Calculated properties

Calculations on the Ga_In–N_O pair in bixbyite In2O3 (charge +3, spin 1, on the In site with 6 O at a mean 2.19 Å, about C1 symmetry, nucleus: In with 6 O at 2.09 to 2.44 Å, 3.3 Å from the atom with the most spin) with HSE (remark: the ground state is unsure) yield an e²Qq/h of ¹¹⁵In of 209 MHz, an EFG asymmetry parameter η of 0.22, a Voronoi spin population of the atom of 0.007 electrons, an atomic s spin population ρs (PAW sphere) of 0.001 electrons, a p-orbital spin population in the atom's PAW sphere of 0.003 electrons and a d contribution to the site's PAW-sphere spin magnetisation of 0.003 electrons.
With HSE, we obtain for the In_Ga–Li_Ga pair in wurtzite GaN [P63mc] (charge 0, spin 1, about C1 symmetry, nucleus: In with 4 N at 2.09 to 2.12 Å, part of the defect, 3.81 Å from the atom with the most spin) an e²Qq/h of ¹¹⁵In of -81.7 MHz, an EFG asymmetry parameter η of 0.41, a Voronoi spin population of the atom of 0.001 electrons, an atomic s spin population ρs (PAW sphere) of -0.001 electrons, a p-orbital spin population in the atom's PAW sphere of 0.002 electrons and a d contribution to the site's PAW-sphere spin magnetisation of 0.002 electrons.